## C10H8CdN2O2S2 [P21/c]
r2SCAN+rVV10 results
H–C nearest-neighbor distance: 1.08 Å
N–O nearest-neighbor distance: 1.33 Å
N–C nearest-neighbor distance: 1.36 Å
C–S nearest-neighbor distance: 1.71 Å
Cd–O nearest-neighbor distance: 2.40 Å

## Mn$_3$FeGe$_2$ [Ibam]
r²SCAN results
ρλ along the worst axis: 61.3 ×10⁻¹⁶ Ω m²